trirutile nickel tantalate by BEEF-vdW (remark: in its own antiferromagnetic order) => net magnetic moment μ 0.00 Bohr magnetons per atom
Cs₂Sb (Pnma) by r²SCAN => theoretical electronic band gap 0.50 eV